MgCdZn3Te5 (space group Cm, monoclinic) by PBEsol → bulk modulus 45 GPa
CaO (quicklime) (space group P63/mmc, hexagonal), (10-11)-oriented surface, t_film = 8.3 Å by SCAN (remark: doubtful: it includes the strain energy of another functional's geometry) → surface energy 1.39 J/m² [experimental value: CaO (Fm-3m): mean surface energy = 1.37 J/m² (296 K, surface enthalpy from heat of dissolution of powder, heat of solution calorimetry)]
Hf2ZnC (space group R-3m, rhombohedral), V_{Hf} (q = 0), 28-atom host supercell by r2SCAN-L → density of states within about 0.4 eV of the Fermi level 0.440 states/eV per atom
LiLuTe2 (11-20) (space group P-3m1, trigonal), t_film = 4.2 Å by r2SCAN → electron affinity 3.79 eV
PbCdSnTe3 (space group P1, triclinic), Pb_{Te} (q = 0) (next to 3 Cd, 2 Pb and 1 Sn), 36-site supercell, all Δμ = 0 relative to the elemental phases by r2SCAN (remark: doubtful: it includes the strain energy of another functional's geometry) → defect formation energy 1.74 eV
BaNiSb (001) (space group P213, cubic), t_film = 10.2 Å by HSE06 (remark: doubtful: it includes the strain energy of another functional's geometry) → surface energy 0.59 J/m²
CsCl-type RhIn (space group Pm-3m) by HISS → density of states within about 0.4 eV of the Fermi level 0.382 states/eV per atom
Ba3Ag2Sn2, (001)-oriented slab, film thickness ~8 Å, plane indexed on the ordered lattice, Si replacing the outermost Sn atoms by rev-vdW-DF2 → work function 2.59 eV
YAuBi2 (space group P4/mmm, tetragonal), V_{Au} (q = 0), 32-site supercell, all Δμ = 0 relative to the elemental phases by HSE06 (remark: doubtful: it includes the strain energy of another functional's geometry) → defect formation energy 0.46 eV
ZrNiSi (space group P4/nmm), Al substituting for Ni, 1 in 8 by BLYP → density of states within about 0.4 eV of the Fermi level 0.558 states/eV per atom
LiUN2 (space group I41/amd, tetragonal), Y_{U}, x_Y = 25% by optB88-vdW → density of states within about 0.4 eV of the Fermi level 0.677 states/eV per atom, spin polarisation near the Fermi level 30.81 %, net spin moment of the cell 0.991 μB, largest spin moment on one atom 0.372 μB
U2RuC2 (space group I4/mmm), B substituting for C, 1 in 10 by LDA → density of states within about 0.4 eV of the Fermi level 1.527 states/eV per atom, net spin moment of the cell 0.000 μB, largest spin moment on one atom 0.000 μB